{"compound": "amorphous SiO2 after drying, with exposed, strained Si and a free OH coverage of 1.4 per nm²", "system": "tricarbonyl(trimethylenemethane)ruthenium adsorbed on a full inhibitor layer of aniline (bound by aniline → C6H6N* + H*; 1.4 per nm²), less one molecule per cell,, lateral cell area: 1.45 nm²", "method": "transition-state theory on rev-vdW-DF2//r2SCAN+rVV10", "remark": "not checked against measurements; one patch of a glass that a learned potential made; the slab has a lower form; with estimated vibrations", "common logarithm of k_des in s⁻¹ for the molecularly adsorbed species leaving intact at 150 °C": 12.1}